Computed values

When NO adsorbed on Si(100)-(2×1), with one H on each dimer atom (coverage 0.85 per nm², intact) is calculated with r2SCAN+rVV10 (remark: at best metastable, as a reacted form is lower in r2SCAN+rVV10), the slab deformation energy is 0.01 eV, the adsorbate preparation energy is 0.00 eV, the interaction energy between the deformed adsorbate and the deformed surface is -0.21 eV, the Ec^nl contribution to E_ads is -0.12 eV, the zero-point vibrational energy difference upon adsorption is 0.02 eV and the harmonic wavenumber of the highest-frequency adsorbate mode is 1882 1/cm.

We ran r2SCAN+rVV10 on Zn grown pseudomorphically on Ir(100) (film thickness 1 ML) and found that its work function (WF) is 4.20 eV, its nearest-neighbor distance from the first layer to substrate Ir is 2.62 Å, its net atomic charge from Bader analysis, per first-layer atom is 0.30 e and its magnitude of the Hirshfeld spin moment per top-layer atom is 0.00 μB.

We ran CCSD(T)//ωB97X-D3(BJ) on the reaction SiH2I2(g) + Si2H6(g) → SiH3SiHI2(g) + SiH4(g) (remark: not checked against measurements; its basis overbinds saddles with such heavy atoms, so the barrier is probably too low) and found that its Δ‡H at 298 K (singlet PES, referenced to separated reactants) is 248.2 kJ mol⁻¹.

We ran BEEF-vdW on rescaled rev-vdW-DF2 geometries on one silver atom incorporated on the tantalum sublattice of TaSi2 at 1.2 Å below the silicon-terminated (10-12) face (structural relaxation displaces silver from the site) (remark: the same calculation in rev-vdW-DF2 missed its lab check on pure metals) and found that its ΔE_sub (Ag from Ag(s), Ta to Ta(s)) is 1.85 eV and its ΔE_seg (this site minus the equivalent site at 4.2 Å depth) is -2.05 eV.

We ran transition-state theory on r2SCAN-D4//PBE0-D3(BJ) on the gas-phase reaction In(OtBu)3 + NH3 → In(NH2)(OtBu)2 + tBuOH (remark: not checked against measurements; the saddle lies below the separated products; the reactants first form a complex; the barrier from the reactants' complex may be much higher) and found that its lg(k′/s⁻¹) at 200 °C and 100 Pa coreactant partial pressure, pseudo-first-order is 6.2, its lg(k′/s⁻¹) at 300 °C and 100 Pa coreactant partial pressure, pseudo-first-order is 6.2 and its lg(k′/s⁻¹) at 400 °C and 100 Pa coreactant partial pressure, pseudo-first-order is 5.7.

When the reaction Ir(MeCp)(chd)* → Ir(cyclo[CH2CHCHCHCHCH])(MeCp)* + H* on Ir(111) precovered with 5.6 NH per nm² (1.61 nm² cell, chd: 1,3-cyclohexadiene) is calculated with r2SCAN+rVV10//rev-vdW-DF2 (remark: the same calculation in rev-vdW-DF2 missed its lab check on clean surfaces' barriers; the layer has a lower arrangement that the search missed; the search may have missed a lower arrangement of the layer; it binds differently on the clean surface), the ΔETS relative to the clean surface (gas-phase reference for both) is 0.83 eV.

We ran r²SCAN on a molecule of N2 occupying an interstice in an amorphous oxide of Ga and Zn in the atomic ratio 1:5 (N2 molecule with both N atoms unattached to metals, charge state 0) (remark: a learned potential made the glass) and found that its d_N–N is 1.099 Å, its highest local vibrational mode frequency of the defect (harmonic, frozen host) is 2323 1/cm and its average Bader charge of those N atoms is -0.07 e.

We ran scalar-relativistic LDA on an isolated neutral C–S atom pair (vs. Ecm, classical scattering on the repulsive part of V(r), lowest state found) (remark: not checked against measurements) and found that its σm at 100 eV is 1.93 Å², its σm at 300 eV is 0.992 Å² and its σm at 1000 eV is 0.404 Å².

When the gas-phase dissociative ionization e⁻ + Te(tBu)F → Te(tBu)⁺ + F + 2 e⁻ is calculated with B2GP-PLYP-D3(BJ)//ωB97X-D3(BJ) (remark: not checked against measurements), the thermodynamic threshold energy at 0 K is 11.46 eV.

When an ordered monolayer of the alkyne C10H18 (R-C≡CH → RCC* + ½ H2, R = octyl) on clean Mo(110) single-crystal surface (4.77 × 10¹⁴ molecules/cm², 1 per cell) is calculated with optB88-vdW on rev-vdW-DF2 geometries (remark: not checked against measurements), the ΔE_rxn per molecule (vs uncoated surface + gas, negative if favourable) is -4.05 eV.

When a Ce dopant on a Mo site (Ce_Mo) in 2H-moly disulfide is calculated with r2SCAN+rVV10 with HSE06 band edges (remark: a lower state may be missing; not checked against measurements), the highest thermodynamically stable charge state is 0.00 e.

We ran r²SCAN on Cd on Nb's site at the top of the slip by 1/2[1-11] on (110) in Nb (columbium) (Im-3m) and found that its net atomic charge of Cd from Bader analysis, site nearest the fault plane is -0.75 e, its d_min(Cd–X) at the site nearest the fault plane, X = any neighboring atom is 2.887 Å, its Q_Bader(Cd), far from the fault is -0.80 e, its shortest interatomic distance to Cd at a site far from the fault is 2.943 Å and its V_rel (far from the fault) is 1.8 Å3.